We ran HLE16 on In2AlGaSe4 (P1) and found that its hole effective mass (harmonic mean over directions) is 0.436 m₀.

We ran mBEEF on ZnCdHg2S3Se (No. 6) (remark: doubtful) and found that its hole effective mass (harmonic mean over directions) is 0.225 m₀.

We ran rMGGAC on a sheet of Mo2S2SeTe (No. 8) (1 layer) (remark: doubtful) and found that its hole effective mass (harmonic mean over directions) is 0.677 m₀.

When LaFI2 (No. 194) is calculated with rVV10, the hole effective mass (harmonic mean over directions) is 0.735 m₀.